DFT results

At the r2SCAN+rVV10 level, ZnInAsSe [Pmn2_1] (elements: metals) shows an energy of the cheapest swap of two unlike atoms of 0.35 eV.

At the HSE06 level, triclinic CaGe2O5 shows a computed least direct gap of 4.59 eV and a computed band gap with spin-orbit coupling of 4.56 eV.

According to PBEsol, calcium orthotellurate [R-3] has a density of 4.32 g/cm³.

At the r2SCAN+rVV10 level, Ge3N4 [P31c] shows a density-of-states mass of the electrons of 0.26 mₑ, a density-of-states mass of the holes of 5.97 mₑ, an electrons' least distance to the next band, among the states near their edge of 1.54 eV, an electron mass in the lightest direction of 0.26 mₑ, an electron mass in the heaviest direction of 0.27 mₑ and a distance from the electrons' edge to the other spin's of 0.00 eV.

At the r²SCAN level, the (10-1) face of ZrV5C6 [C2/m] shows a work function of 3.9 eV.

According to r2SCAN+rVV10, against HSE06's band edges, hydrogen at an interstitial site (H_i) in Sn3WO6 [C2/c] has a defect's deepest level, from the nearer band edge of 0.80 eV, a defect's donor level, below the conduction-band bottom of 0.80 eV and a formation energy of interstitial H⁺ at the valence-band top of -0.33 eV.

According to HSE06+D3, CuBeGaSe3 [C222_1] has a computed least direct gap of 2.35 eV, a computed band gap with spin-orbit coupling of 2.28 eV, a density of 5.38 g/cm³ and an energy above competing phases of 26 meV/atom.

At the r²SCAN level, a neutral S vacancy in LiScS2 [R-3m] (S-rich) shows a formation energy of 4.5 eV.

At the r²SCAN level, Y3AsTe2 [I4/mmm] shows a shear modulus of 38 GPa and a Young's modulus of 96 GPa.

According to r²SCAN, the (111) face of Cu4MnTe4 [I-42m] has a surface energy of 0.4 J/m².

At the r2SCAN+U+V level, CuCdF4 [I4/mcm] (element: Cu) shows a mean U by linear response in r2SCAN of 6.61 eV and a mean V to the ligands by linear response in r2SCAN of 1.55 eV.

At the r²SCAN level, Ho2RhGe2 [C2/m] shows a formation energy of -1.0 eV per atom.